Calculated properties

At the PBEsol+SOC level, a (0001) surface slab of Fe₂Co₃ (parent-cubic {111} orientation, thickness of about 8 Å, with replacement of the outermost cobalt by nickel) shows a calculated energy gap of 0.0 eV.